DFT results

Within EAM (force field), Cu3AlTi (No. 166) (ordered, space group R-3m, 37% unlike pairs) (remark: doubtful: a label or description may not fit the structure that was computed) is found to have an energy relative to the R3m order with 57% unlike pairs of 12.56 meV/atom.